Within HSE12, BaMg6Ag4 (P-6m2) is found to have an electronic density of states near the Fermi level (within about 0.4 eV) of 0.462 states/eV per atom.
Within SOGGA, a Cu substitutional on Co (Cu_Co) (site 2 of 2) in Fe3Co4 (R-3m, No. 166) (1 of 16 replaced) is found to have an electronic density of states near the Fermi level (within about 0.4 eV) of 0.875 states/eV per atom, a spin polarisation near the Fermi level of -60.66 %, a total spin magnetic moment of the cell of 58.64 Bohr magnetons and a highest spin magnetic moment among all atomic sites of 2.755 Bohr magnetons.
Within rev-vdW-DF2, lanthanum titanium trioxide (LaTiO3) (P-1, No. 2) (remark: doubtful: the average over energy may be far from the value at the Fermi level itself, and can even change the other way) is found to have an electronic density of states near the Fermi level (within about 0.4 eV) of 0.298 states/eV per atom.
Pt2Au4GaSn5 (P1, No. 1) (dopant pair: middle) was studied in DFT (PBEsol), where its electronic density of states near the Fermi level (within about 0.4 eV) equals 0.393 states/eV per atom and its defect pairing energy (negative when pairing is favourable) equals 0.028 eV.
The neutral Au self-interstitial (Au_i) in Y2Pt3AuAl4 (P-4m2, No. 115) (30 atoms/cell) was studied in vdW-DF2, where its electronic density of states near the Fermi level (within about 0.4 eV) equals 0.511 states/eV per atom.
A neutral missing Se atom (v_Se) in Zr3Ti3CoSe2 (P31m, No. 157) (27 atoms/cell) was studied in SG4, where its electronic density of states near the Fermi level (within about 0.4 eV) equals 1.001 states/eV per atom.
Within DFT (PBEsol), an In substitutional on Ga (In_Ga) (8-fold site) in Y3Ir2Ga9 (C2/m, No. 12) (1 of 18 replaced) is found to have an electronic density of states near the Fermi level (within about 0.4 eV) of 0.287 states/eV per atom.
The neutral La self-interstitial (La_i) in La2Ta2O5Se2 (I4/mmm, No. 139) (33 atoms/cell) was studied in DFT (PBEsol) (remark: doubtful: the average over energy may be far from the value at the Fermi level itself, and can even change the other way), where its electronic density of states near the Fermi level (within about 0.4 eV) equals 0.366 states/eV per atom.
Within r²SCAN+SOC, a Sb substitutional on P (Sb_P) in Ni5InP (P4/mmm, No. 123) (1 of 4 replaced) (remark: doubtful: the average over energy may be far from the value at the Fermi level itself, and can even change the other way) is found to have an electronic density of states near the Fermi level (within about 0.4 eV) of 0.423 states/eV per atom.
Zr3RhNiAuZn3 (P3, No. 143) was studied in hybrid DFT (HSE06), where its electronic density of states near the Fermi level (within about 0.4 eV) equals 0.527 states/eV per atom.
A Si substitutional on Ge (Si_Ge) (site 2 of 3) in Sr2Pd3InGe4 (C222, No. 21) (1 of 12 replaced) was studied in hybrid DFT (HSE06), where its electronic density of states near the Fermi level (within about 0.4 eV) equals 0.344 states/eV per atom.
Within HSE03, TiTa2NbC4 (P4/mmm, No. 123) is found to have an electronic density of states near the Fermi level (within about 0.4 eV) of 0.274 states/eV per atom.
A Cr substitutional on Si (Cr_Si) (9-fold site) in diplatinum silicide (Pt2Si) (P31m, No. 157) (1 of 9 replaced) was studied in DFT (PBEsol), where its electronic density of states near the Fermi level (within about 0.4 eV) equals 0.379 states/eV per atom, its spin polarisation near the Fermi level equals 39.57 %, its total spin magnetic moment of the cell equals 2.249 Bohr magnetons and its highest spin magnetic moment among all atomic sites equals 2.287 Bohr magnetons.
Within DFT (r2SCAN), a neutral vanadium-on-Ta antisite defect (site 1 of 2) in Ta2NbV2N5 (P3m1, No. 156) (40 atoms/cell) is found to have an electronic density of states near the Fermi level (within about 0.4 eV) of 0.129 states/eV per atom.
Within r²SCAN+rVV10+SOC, In substituting for Ag (6-fold site) in BaAg2Bi2 (P-1) (1 in 12) is found to have an electronic density of states near the Fermi level (within about 0.4 eV) of 0.246 states/eV per atom.
Within DFT (r2SCAN), In3BiTe4 (Pmmn, No. 59) is found to have an electronic density of states near the Fermi level (within about 0.4 eV) of 0.449 states/eV per atom.
Within HISS, Br substituting for Te in Co2AuTe4 (I41/amd) (1 in 16) is found to have an electronic density of states near the Fermi level (within about 0.4 eV) of 0.204 states/eV per atom.
Within DFT (r2SCAN), a neutral missing Pt atom (v_Pt) (next to 2 Al and 10 Pt) in Pt5Al (P-62m, No. 189) (36 atoms/cell) is found to have an electronic density of states near the Fermi level (within about 0.4 eV) of 0.895 states/eV per atom.
Within r²SCAN+rVV10, a neutral Al vacancy in Ti2AlSn (P4/mmm) (32-atom cell) is found to have an electronic density of states near the Fermi level (within about 0.4 eV) of 0.732 states/eV per atom.
Ba4Cu3Zn (Pmm2, No. 25) was studied in hybrid DFT (HSE06), where its electronic density of states near the Fermi level (within about 0.4 eV) equals 0.642 states/eV per atom.
Within optPBE-vdW, FePd9Ag2 (P4/mmm, No. 123) is found to have an electronic density of states near the Fermi level (within about 0.4 eV) of 0.990 states/eV per atom, a spin polarisation near the Fermi level of -21.07 % and a highest spin magnetic moment among all atomic sites of 3.235 Bohr magnetons.
SrAgIn (P31m, No. 157) was studied in DFT (PBEsol), where its electronic density of states near the Fermi level (within about 0.4 eV) equals 0.585 states/eV per atom.
Within DFT (PBEsol), an Al substitutional on Mn (Al_Mn) in MnCo2Ge (Fm-3m, No. 225) (dopant: Al, 12.5%) is found to have an electronic density of states near the Fermi level (within about 0.4 eV) of 0.401 states/eV per atom, a spin polarisation near the Fermi level of 58.24 %, a total spin magnetic moment of the cell of 36 Bohr magnetons and a highest spin magnetic moment among all atomic sites of 3.009 Bohr magnetons.
Within DFT (PBEsol), Ta16Ru2C9 (C2/m) (close pair) is found to have an electronic density of states near the Fermi level (within about 0.4 eV) of 0.422 states/eV per atom and a defect pairing energy (negative when pairing is favourable) of 0.252 eV.
A neutral Co-on-Sb antisite in CoNiInSb (Pmma) (32-atom cell) was studied in SOGGA11, where its electronic density of states near the Fermi level (within about 0.4 eV) equals 0.828 states/eV per atom, its spin polarisation near the Fermi level equals -35.04 %, its total spin magnetic moment of the cell equals 8.392 Bohr magnetons and its highest spin magnetic moment among all atomic sites equals 1.900 Bohr magnetons.
A Ni substitutional on Mn (Ni_Mn) (site 1 of 2) in YScMn2CSi2 (Cm, No. 8) (1 of 8 replaced) was studied in HSEsol, where its electronic density of states near the Fermi level (within about 0.4 eV) equals 0.406 states/eV per atom, its spin polarisation near the Fermi level equals 14.12 %, its total spin magnetic moment of the cell equals 16.49 Bohr magnetons and its highest spin magnetic moment among all atomic sites equals 2.751 Bohr magnetons.
Within HSE03, a neutral Mo vacancy (site 1 of 2) in WTiMo2S8 (Pmm2) (24-atom cell) is found to have an electronic density of states near the Fermi level (within about 0.4 eV) of 0.441 states/eV per atom.
Within r²SCAN+SOC, a vanadium substitutional on Ta in TaNi (P4/nmm, No. 129) (1 of 16 replaced) is found to have an electronic density of states near the Fermi level (within about 0.4 eV) of 0.534 states/eV per atom.
CoNi4Si10 (I4/m, No. 87) was studied in DFT (PBEsol), where its electronic density of states near the Fermi level (within about 0.4 eV) equals 0.233 states/eV per atom.
Within MS1, Ba3Mg4Au4 (Immm, No. 71) is found to have an electronic density of states near the Fermi level (within about 0.4 eV) of 0.535 states/eV per atom.
Within TM, a neutral missing Cu atom (v_Cu) in PdCu2In (P4/mmm, No. 123) (32 atoms/cell) is found to have an electronic density of states near the Fermi level (within about 0.4 eV) of 0.361 states/eV per atom.
Mg14InBi (P4/mmm, No. 123) was studied in SCAN, where its electronic density of states near the Fermi level (within about 0.4 eV) equals 0.406 states/eV per atom.